First-principles data

| crystal | symmetry | method | C11 [GPa] | C12 [GPa] | C44 [GPa] |
|---|---|---|---|---|---|
| ZrRhCu4 intermetallic | F-43m, cubic | r2SCAN meta-GGA | 285 | 127 | 62.5 |